{"compound": "bare MgO (100) substrate", "system": "surface Mg atom (bonded to 5 O, and to Cl of the adsorbate; 0.1 Å above the adsorbate-free surface's top heavy atom) beside intact adsorbed AlMe2Cl, 0.71 nm⁻² coverage", "method": "PBEsol ΔSCF on r2SCAN+rVV10 geometries", "remark": "its lab check passed, but had no case like this; its calibration, in a metal, may not carry over", "magnesium 2p3/2 ionisation energy referred to the adsorbate-free surface's vacuum level after calibration against a single measured line [eV]": 53.62}